DFT results

r²SCAN predicts that YNb4Fe8 (P6/mmm) has a crystallographic density Dx of 7.85 g/cm3, an energy above the convex hull of competing phases of 16 meV/atom, a cohesive energy Ec of 5.18 eV atom⁻¹ and a DOS at the Fermi level of 0.67 per eV per atom.